Computed values

At the optB86b-vdW+U+SOC level, Gd2NiZn3 (space group Pmm2) shows a density of states within about 0.2 eV of the Fermi level of 0.721 states/eV per atom, a largest spin moment on one atom of 6.946 μB and a largest orbital moment on one atom, in size of 0.015 μB.
According to HSE06, TiC (space group P63/mmc) has a density of states within about 0.2 eV of the Fermi level of 0.171 states/eV per atom and a mean Fermi velocity of 6.106 10⁵ m/s.